formula, symmetry, system, theory, remark, result
NiScMg, -, "(001)-oriented slab, about 8 Å thick (on the ordered crystal's own axes), with In for the outermost Mg", LDA, -, work function 4.00 eV
Ga2MnMo3C2, No. 156, -, HSE06, -, density of states within about 0.2 eV of the Fermi level 0.369 states/eV per atom; spin polarisation near the Fermi level 4.71 %; largest spin moment on one atom 3.237 μB
Mg3PdAl3Ge2, P-62m, -, r²SCAN, -, energy of formation -0.38 eV/atom
RuCaP(100) slab, No. 129, 12.1 Å film, AM05, -, work function 2.44 eV
HfTl2Se3, No. 11, -, r2SCAN+rVV10, -, mean electron mass 0.60 m_e
Y4Po3Te, Pm-3m, -, HSE06, -, theoretical band gap 0.00 eV
alpha-UNa2O4(100) slab, -, 14.2 Å film, r²SCAN, -, electron affinity 4.11 eV
Mg2CdZn2Te5, I-4m2, -, AM05, -, mean electron mass 0.12 m_e
Ag6InSb, Pmm2, "neutral Ag-on-In antisite, 32-atom cell, from the pure elements", r²SCAN, -, defect formation energy 0.29 eV
CaZn, R-3m, "(11-20) surface, 4.3 Å film", HSE06, -, density of states within about 0.2 eV of the Fermi level 0.707 states/eV per atom
Al5Ni2Ti, No. 10, "substitutional indium impurity at the aluminum site (In_Al) (site 3 of 4), 1 in 20", r2SCAN+rVV10, doubtful: it includes the strain energy of another functional's geometry, substitution energy 0.96 eV
Hf4C2SbAs, P-6m2, "Zr substituting for Hf (site 1 of 2), 1 in 16", rev-vdW-DF2, doubtful: it includes the strain energy of another functional's geometry, substitution energy -0.04 eV
Ag3Pt, No. 221, -, BEEF-vdW, doubtful: it includes the strain energy of another functional's geometry, energy of formation 0.02 eV/atom
GaIn4PAs4, No. 8, "substitutional antimony impurity at the arsenic site (Sb_As) (site 4 of 4), 8.33% Sb", r2SCANh+SOC, -, theoretical widest gap near the Fermi level 0.680 eV; theoretical gap between filled and empty levels 0.680 eV
HgCu2SiSeTe3, No. 8, -, PBEsol, -, volume 25.9 Å³/atom
Pt2VS6, No. 164, "substitutional antimony impurity at the vanadium site (Sb_V), 1 in 4", PBEsol+DMFT, -, largest lasting moment of a d shell in the paramagnet 1.049 μB; largest instantaneous moment of a d shell 2.001 μB